At the DFT-r2SCAN level, the gallium aluminum phosphide GaAlP₂ (space group R3m) shows an energy of formation of -0.41 eV per atom.
According to PBE+D3(BJ), KAuH2O2 (space group Pm) (remark: doubtful: it includes the strain energy of another functional's geometry) has an energy of formation of -0.79 eV per atom.
At the DFT (LDA) level, wurtzite SiC (remark: doubtful: it includes the strain energy of another functional's geometry) shows an energy of formation of -0.29 eV per atom. As measured, SiC (3C, F-43m) has a formation enthalpy of -62.7 kJ/mol (298 K).
At the DFT-PBE level, AuNiO2 (space group P63/mmc) shows an energy of formation of -0.60 eV per atom.
According to MACE-MPA-0 (machine-learned potential), the Mn-Fe compound Mn₅Fe₃ (space group I4/mmm) has an energy of formation of 0.01 eV per atom.
According to DFT (LDA), Au2NiAg (space group F-43m) has an energy of formation of 0.13 eV per atom.
According to DFT-r2SCAN, the Ti-Ir-Cu compound Ti₂IrCu (space group P2₁/m) has an energy of formation of -0.40 eV per atom.
At the MACE-MPA-0 (machine-learned potential) level, the lead nickel nitride Pb₂NiN₂ (space group I4/mmm) shows an energy of formation of 0.55 eV per atom.